First-principles data

With PBEsol, we obtain for Cu2ZrF8 (I422) a cell volume per atom of 12.9 Å³/atom. With rev-vdW-DF2, we obtain for Cu2ZnSnS4 (I-4) a calculated electronic gap between occupied and empty levels of 0.069 eV. Calculations on Ta2ReS5Se (Cm) with PET-OMat-S (machine-learned potential) (remark: doubtful: it includes the strain energy of another functional's geometry) yield an E_form of -0.90 eV per atom. With TM, we obtain for a (001) thin film of Ir6NiGa5 (t_film ≈ 13 Å, surface ∥ parent {110}_cubic) an electronic density of states near the Fermi level (within about 0.2 eV) of 0.491 states/eV per atom, a spin polarisation in the vicinity of the Fermi level of -14.56 % and a largest on-site spin moment of 0.834 Bohr magnetons. Calculations on K4CdBi2 (R-3m) with PBEsol yield an E_form of -0.34 eV per atom. With r2SCAN, we obtain for Bi2Te2O7 (C2/m) a conduction-band effective mass of 0.70 m0. Calculations on the Hf_Ta defect (12-fold site) in Ta3B2 (P4/mbm) (substitution level 1/24) with LDA (remark: doubtful: it includes the strain energy of another functional's geometry) yield a substitutional energy of 0.70 eV. Calculations on the neutral Se_Te defect (next to 3 Cd and 1 Zn) in ordered Cd0.75Zn0.25Se0.25Te0.75 (Pm) (relative to the pure elements, supercell of 32 atoms) with PBEsol yield a formation energy E_f of -0.32 eV. With r2SCAN+D3(BJ), we obtain for a two-dimensional crystal of ordered Hf0.4Zr0.6Se1.4Te0.6 (Cm) (1 ML) a valence band maximum below the vacuum level of 5.17 eV. Calculations on the neutral Sb_Ni defect in LaNiSb2 (P4/nmm) (relative to the pure elements, supercell of 32 atoms) with BEEF-vdW (remark: doubtful: it includes the strain energy of another functional's geometry) yield a formation energy E_f of 2.08 eV. With PBEsol, we obtain for a (10-10) film of Sr2Cu3Al6 (about 13 Å thick (on the ordered crystal's own axes)) an electronic density of states near the Fermi level (within about 0.2 eV) of 0.380 states/eV per atom. With r2SCAN+SOC, we obtain for Sc3Au4 (I4/mmm) a calculated Eg of 0.00 eV.